Calculated properties

[r2SCAN with spin-orbit coupling, by independent particles and with the shift to HSE06's gap, where absorption reaches 1 per μm] HgCuTeI (Pmma), gap: HSE06, wavelength: 589, thickness: 30: E(α = 1 μm⁻¹) with SOC = 1.92 eV
[r2SCAN with spin-orbit coupling, by independent particles and with the shift to HSE06's gap, where absorption reaches 1 per μm] Cu4LiB10C10N10I5 (P1), gap: HSE06, wavelength: 589, thickness: 500: E(α = 1 μm⁻¹) with SOC = 0.80 eV